Computed values

## CsF7HI (P-1), neutral cesium monovacancy, cesium chemical potential at its upper limit
DFT-r2SCAN results
unrelaxed formation energy: 7.66 eV
change of net moment: 1 μB

## Sr2HoRuO6 (P21/c), (010) surface, ending in O over O and Sr
DFT-r2SCAN results
remark: 4f moments left out
moment within spheres of topmost atoms (Ru): 1.36 μB

## C3H4KN7O(100) surface (P21), outermost layer 2 H, subsurface CN (out of CH2N), half a plane of N4O2, C, 2 H (out of CH2N) and C, from the bulk band edges
r²SCAN+rVV10 results
ionization energy: 6.16 eV

## O4PbZr (I41/a), lead monovacancy
r²SCAN with HSE06 band edges results
zero phonon line (hole capture at charge +3): 1.77 eV
relaxation energy (hole capture at charge +3): 1.72 eV

## NiPt3(10-11) surface (P63/mmc), outermost layer NiPt, subsurface 2 Pt
DFT-r2SCAN results
tensile surface stress averaged over directions: 2.0 N/m

## La5Li5N12Si4 (P-4b2), lithium monovacancy, Wyck. 8i, x/a = 0.12, y/b = 0.29, z/c = 0.14
DD-RSH-CAM results
remark: further charges may be stable
transition level above valence band (0/-1): 0.85 eV
transition level below conduction band (0/-1): 3.14 eV

## NO2Zr6(010) surface (Pnnm), outermost layer Zr, subsurface 2 Zr
DFT-r2SCAN results
surface energy: 2.06 J/m²

## Bi7O18Ta3 (P1), chlorine-on-oxygen substitution, Wyck. 1a, frac. coords. 0.12 0.51 0.43
r²SCAN with HSE06 band edges results
zero phonon line (hole capture at charge 0): 3.02 eV
relaxation energy (hole capture at charge 0): 1.23 eV
mean phonon energy (hole capture at charge 0): 40 meV
lower bound on the Huang Rhys factor (hole capture at charge 0): 31.1
classical barrier to nonradiative capture (hole capture at charge 0): 0.64 eV
emission peak if radiative (hole capture at charge 0): 1.78 eV

## α-PdSn2(001) surface, outermost layer half a plane of Pd, subsurface 2 Sn
DFT-r2SCAN results
mean surface energy: 0.80 J/m²
mean tensile surface stress averaged over directions: 0.8 N/m

## Al4O11Y4 (P1)
DFT-r2SCAN results
volume: 10.7 Å³ per atom

## Sc3InS6 (R3), Mg on In's site
DFT-HSE06 results
transition level above valence band (+1/-1): 0.49 eV
transition level below conduction band (+1/-1): 1.91 eV

## Ge2Hf (Cmcm), germanium vacancy (V_Ge) diffusion, path: the easiest
r²SCAN on a learned potential's paths results
migration barrier: 0.14 eV

## FFeO3Te(011) surface (P21/c), outermost layer F, subsurface F and TeO, from the bulk band edges
r²SCAN+U results
ionization energy: 8.10 eV

## S4SbTl3(001) surface (P-1), outermost layer Tl, subsurface S, from the bulk band edges
r²SCAN+rVV10 results
ionization energy: 5.00 eV

## GaSe2 (P-1)
r²SCAN+rVV10 results
exfoliation energy: 18.3 meV/Å²
exfoliation energy: 86 meV/atom
layer ionisation energy: 4.88 eV
layer electron affinity: 3.80 eV

## InO6Sr2Ta(001) surface (C2/m), outermost layer half a plane of O, subsurface In and, on the other side, outermost layer half a plane of O, subsurface Sr
DFT-r2SCAN results
mean surface energy: 1.77 J/m²
mean tensile surface stress averaged over directions: 0.1 N/m

## BiSe3Si (R-3), nitrogen-on-selenium substitution
r²SCAN+rVV10 with HSE06 band edges results
transition level above valence band (0/-1): 0.02 eV
transition level below conduction band (0/-1): 1.28 eV

## Li3P7 (P212121), selenium-on-phosphorus substitution, Wyck. 4a, frac. coords. 0.03 0.93 0.23
r²SCAN with HSE06 band edges results
emission width at 300 K (hole capture at charge 0): 0.49 eV

## monoclinic HfO2 (P21/c), aluminum-tantalum pair (Al_Hf–Ta_Hf)
DFT-HSE06 results
transition level above valence band (+1/0): 0.61 eV
transition level below conduction band (+1/0): 5.07 eV
transition level above valence band (0/-1): 4.85 eV
transition level below conduction band (0/-1): 0.84 eV
transition level above valence band (-1/-2): 5.37 eV
transition level below conduction band (-1/-2): 0.32 eV

## diamond cubic Si (Fd-3m), Er on Si's site
r²SCAN with HSE06 band edges results
unpaired electrons outside 4f shells (charge +1): 0.00
unpaired electrons outside 4f shells (charge 0): 1
unpaired electrons outside 4f shells (charge -1): 0.00

## SrSnF6 (Fm-3m), F vacancy
r²SCAN with HSE06 band edges results
emission width at 300 K (hole capture at charge 0): 0.90 eV

## Hg2BeTe3 (Cmc21), interstitial Hg
DFT-HSE06 results
transition level above valence band (+2/+1): 0.35 eV
transition level below conduction band (+2/+1): 0.87 eV
transition level above valence band (+1/0): 0.53 eV
transition level below conduction band (+1/0): 0.69 eV

## NaCl-type BaO, sulfur-on-oxygen substitution
DD-RSH-CAM results
transition level above valence band (+2/0): 1.33 eV
transition level below conduction band (+2/0): 3.26 eV

## double perovskite Ba2NbO6Tm, lanthanum-on-barium substitution
r²SCAN with HSE06 band edges results
remark: further charges may be stable
zero phonon line (hole capture at charge 0): 4.02 eV
relaxation energy (hole capture at charge 0): 0.86 eV
mean phonon energy (hole capture at charge 0): 77 meV
lower bound on the Huang Rhys factor (hole capture at charge 0): 11.1
classical barrier to nonradiative capture (hole capture at charge 0): 2.93 eV
emission peak if radiative (hole capture at charge 0): 3.17 eV